Calculated properties

Ra₃LaMn₂O₈ (space group Amm2); r2SCAN meta-GGA; shear modulus: 44 GPa; Young's modulus: 114 GPa